* NaRuO<sub>3</sub> (P2<sub>1</sub>/m): LDA magnetization M 0.01 μB/atom
* Hf<sub>2</sub>PtNiSi<sub>4</sub> (Pm), (001)-plane biaxial strain: -1.5%: AM05 average DOS within approximately ±0.2 eV of the Fermi level 0.265 states/eV per atom, strain energy per atom 5.107 meV atom⁻¹, average in-plane stress (tensile positive) -3.789 GPa
* Nb8Rh (Fmmm): r²SCAN ρ<sub>calc</sub> 8.958 g/cm3, mean NN distance 2.794 Å, lattice parameter a 4.614 Å, length of lattice vector b 9.846 Å, c 13.81 Å, Rh-site bond length averaged over the 8 nearest neighbours 2.811 Å
* Pt<sub>2</sub>Al<sub>3</sub> (P6<sub>3</sub>/mmc), 9 GPa: GGA-PBEsol average DOS within approximately ±0.2 eV of the Fermi level 0.385 states/eV per atom
* MnPt<sub>2</sub>Sb (I4/mmm): SevenNet-0 (machine-learned potential) (remark: doubtful: it relaxed to a cell whose proportions differ from the given one's by over 8%) elastic stiffness constant C<sub>11</sub> 129.6 GPa, elastic stiffness constant C<sub>12</sub> 130.3 GPa, elastic stiffness constant C<sub>13</sub> 132.4 GPa, elastic stiffness constant C<sub>33</sub> 201.5 GPa, elastic stiffness constant C<sub>44</sub> -16.11 GPa
* Co2Pt2Ni3Al7 (P4/mmm), -1% biaxial strain in the (001) plane: r²SCAN average DOS within approximately ±0.4 eV of the Fermi level 0.405 states/eV per atom
* CoPdCu<sub>4</sub>Zn<sub>6</sub> (I4/mmm): GGA-PBEsol incompressibility 147 GPa
* TaTiW<sub>4</sub> (C2/m): r²SCAN average DOS within approximately ±0.2 eV of the Fermi level 0.666 states/eV per atom
* Ru<sub>2</sub>PdNi<sub>3</sub>GeSi<sub>2</sub> (Ama2): GGA-PBEsol cell volume per atom 12.2 Å3/atom
* CaFeIrGe<sub>2</sub> (I-4m2), (100)-plane biaxial strain: +0.75%: r²SCAN cell volume per atom 17.7 Å3/atom
* Pb<sub>3</sub>ZrTiRuO<sub>9</sub> (Amm2), +2.4% equibiaxial strain in (100), other strain components zero: WC average DOS within approximately ±0.4 eV of the Fermi level 0.214 states/eV per atom, degree of spin polarisation around E<sub>F</sub> -40.76 %, maximum local spin moment 1.234 μ_B
* CsRb<sub>3</sub>Mn<sub>2</sub>Sb<sub>4</sub> (Amm2): GGA-PBEsol cell volume per atom 35.7 Å3/atom
* C<sub>10</sub>H<sub>10</sub>F<sub>6</sub>ClN<sub>2</sub>P (C2/m): r²SCAN+rVV10+SOC E<sub>form</sub> -0.72 eV per atom
* CuBGe<sub>4</sub>N<sub>4</sub> (P-43m): v2-sregTM directionally averaged hole effective mass (harmonic mean) 1.038 m₀
* Sc<sub>3</sub>Li<sub>4</sub> (I4/mmm): LDA average DOS within approximately ±0.2 eV of the Fermi level 1.149 states/eV per atom
* Na<sub>3</sub>Ca<sub>3</sub>Sb<sub>2</sub>Bi (P-62m): PET-OMat-S (machine-learned potential) incompressibility 31 GPa